First-principles data

* Sn on Zn's site with added H near the interface of amorphous Al2O3 on ZnO(11-20), 2.3 Å deep in ZnO, measured from interface 1: TASK (remark: one site in one model; the same calculation in HSE06 missed its lab check) transition level above valence band of ZnO (+3/+1) 1.56 eV